Calculations on one H2 molecule in low-density amorphous SiO2 (diffusion bottleneck of a single cell, in an Si9O9 ring, centered 2.68 Å from the closest atom of the guest-free glass, closest contact d(H–O) = 2.52 Å) with rev-vdW-DF2 on r2SCAN+rVV10 geometries (remark: not checked against measurements; the glass is a bond-switching model; one of the path's saddles is unconfirmed, so the barrier may be too low) yield an E_TS − E_gas for permeation (TS: highest point of the easiest path through the glass, gas: free-gas reference state) of -0.01 eV and a diffusion activation energy E_D (maximum along the most favourable pathway through the glass, measured from the most stable site) of 0.13 eV. Calculations on one He atom in Si22C22O33H66 supercell representing low-k OSG (SiCOH) with one terminal methyl per Si (at the bottleneck of one simulation cell, centered 1.64 Å from the nearest atom of the unperturbed glass, shortest guest–host contact He···H 2.29 Å) with r2SCAN+rVV10 (remark: not checked against measurements; the glass is a bond-switching model; the top is approximate, as no saddle converged) yield an E_TS − E_gas for permeation (TS: highest point of the easiest path through the glass, gas: free-gas reference state) of 0.09 eV, a diffusion activation energy E_D (maximum along the most favourable pathway through the glass, measured from the most stable site) of 0.13 eV and a ZPE correction to the permeation barrier of 0.02 eV. With r2SCAN on r2SCAN+rVV10 geometries, we obtain for one Ne atom in organosilicate glass (SiCOH) with two methyl groups to three Si (modelled as Si27C18O45H54) (remark: not checked against measurements; the glass is a bond-switching model; in some cells a lower path may be missing, or the top is approximate, as no saddle converged) a 5-cell median of the bottleneck energy on the easiest permeation path through the glass, relative to the permeant in vacuum of 0.10 eV and a 5-cell median of the bottleneck energy on the easiest diffusion path through the glass, relative to the most stable site of 0.16 eV. With r2SCAN+rVV10, we obtain for one NH3 molecule in borophosphosilicate glass with three B and two P to 14 Si (modelled as Si28B6P4O75) (at one cell's bottleneck, in a ring of 5 Si, 1 B, 1 P and 7 O atoms, centred 2.14 Å from the nearest atom of the undisturbed glass, closest contact H to O 2.12 Å) (remark: not checked against measurements; the glass is a bond-switching model; a lower path may be missing) an E_TS − E_gas for permeation (TS: highest point of the easiest path through the glass, gas: free-gas reference state) of 0.30 eV, a diffusion activation energy E_D (maximum along the most favourable pathway through the glass, measured from the most stable site) of 1.28 eV and a ZPE correction to the permeation barrier of 0.13 eV. Calculations on one NH3 molecule in a-SiOC (9 at.% C, H-free, Si42C10O64 supercell) (closest guest–host pair H···O at 2.45 Å, in one cell's bottleneck, bounded by a ring of 14 Si, 2 C and 12 O and centred 2.97 Å from the nearest atom of the glass without the guest) with r2SCAN+rVV10 (remark: not checked against measurements; the glass is a bond-switching model; for the intact gas, which may also react with the glass; a lower path may be missing) yield an E_TS − E_gas for permeation (TS: highest point of the easiest path through the glass, gas: free-gas reference state) of -0.25 eV, a diffusion activation energy E_D (maximum along the most favourable pathway through the glass, measured from the most stable site) of 0.51 eV and a ZPE correction to the permeation barrier of 0.04 eV. With rev-vdW-DF2 on r2SCAN+rVV10 geometries, we obtain for one He atom in phosphosilicate glass (P/Si molar ratio 0.125, simulated as Si32P4O74) (closest guest–host pair He···O at 2.33 Å, in one cell's bottleneck, bounded by a ring of 5 Si, 1 P and 6 O and centred 2.12 Å from the nearest atom of the glass without the guest) (remark: not checked against measurements; the glass is a bond-switching model) an E_TS − E_gas for permeation (TS: highest point of the easiest path through the glass, gas: free-gas reference state) of 0.33 eV and a diffusion activation energy E_D (maximum along the most favourable pathway through the glass, measured from the most stable site) of 0.38 eV. Calculations on one H2 molecule in hydrogenated amorphous silicon nitride (SiN:H) with 20% H (modelled as Si44N62H26) (at one cell's bottleneck, in a ring of 10 Si and 10 N atoms, centred 1.52 Å from the nearest atom of the undisturbed glass, closest contact H to H 1.73 Å) with rev-vdW-DF2 on r2SCAN+rVV10 geometries (remark: not checked against measurements; the glass is a bond-switching model) yield an E_TS − E_gas for permeation (TS: highest point of the easiest path through the glass, gas: free-gas reference state) of 0.67 eV and a diffusion activation energy E_D (maximum along the most favourable pathway through the glass, measured from the most stable site) of 0.72 eV. Calculations on one H2 molecule in a-InGaZnO4 (closest guest–host pair H···O at 1.95 Å, in one cell's bottleneck, bounded by a ring of 3 Ga, 1 In and 4 O and centred 1.88 Å from the nearest atom of the glass without the guest) with r2SCAN on r2SCAN+rVV10 geometries (remark: not checked against measurements; a learned potential made the glass; for the intact gas, which may also react with the glass) yield an E_TS − E_gas for permeation (TS: highest point of the easiest path through the glass, gas: free-gas reference state) of 1.78 eV and a diffusion activation energy E_D (maximum along the most favourable pathway through the glass, measured from the most stable site) of 1.75 eV. With rev-vdW-DF2 on r2SCAN+rVV10 geometries, we obtain for one CO molecule in hydrogenated amorphous carbon (a-C:H) with 36% H (modelled as C96H54) (at one cell's bottleneck, centred 1.75 Å from the nearest atom of the undisturbed glass, closest contact O to H 1.78 Å) (remark: not checked against measurements; the glass is a bond-switching model; for the intact gas, which may also react with the glass) an E_TS − E_gas for permeation (TS: highest point of the easiest path through the glass, gas: free-gas reference state) of 1.98 eV and a diffusion activation energy E_D (maximum along the most favourable pathway through the glass, measured from the most stable site) of 2.29 eV. With rev-vdW-DF2 on r2SCAN+rVV10 geometries, we obtain for one triplet O2 molecule in a-Si4O5N2 (passing through a ring of 8 Si, 3 N and 5 O at one cell's bottleneck, centered 1.96 Å from the nearest atom of the glass before gas insertion, closest approach O to O 2.42 Å) (remark: not checked against measurements; a learned potential made the glass; the search can miss sites where the gas takes an electron or reacts) an E_TS − E_gas for permeation (TS: highest point of the easiest path through the glass, gas: free-gas reference state) of 0.88 eV and a diffusion activation energy E_D (maximum along the most favourable pathway through the glass, measured from the most stable site) of 1.00 eV. With rev-vdW-DF2 on r2SCAN+rVV10 geometries, we obtain for one H2O molecule in hydrogenated amorphous SiC with 42 atomic percent hydrogen (simulated as Si40C44H60) (bottleneck of one cell, d(center–nearest atom) = 1.56 Å in the unperturbed host, guest–host d_min = 1.37 Å for H···H) (remark: not checked against measurements; the glass is a bond-switching model) an E_TS − E_gas for permeation (TS: highest point of the easiest path through the glass, gas: free-gas reference state) of 1.36 eV and a diffusion activation energy E_D (maximum along the most favourable pathway through the glass, measured from the most stable site) of 1.52 eV. Calculations on one NH3 molecule in amorphous SiO2 with one OH group to six Si (modelled as Si36O75H6) with r2SCAN on r2SCAN+rVV10 geometries (remark: not checked against measurements; the glass is a bond-switching model; in some cells what the saddle joins is unconfirmed, or the barrier is only a lower bound for its path, or a lower path may be missing, or one of the path's saddles is unconfirmed, so the barrier may be too low) yield a 5-cell median of the bottleneck energy on the easiest permeation path through the glass, relative to the permeant in vacuum of 0.47 eV and a 5-cell median of the bottleneck energy on the easiest diffusion path through the glass, relative to the most stable site of 1.03 eV.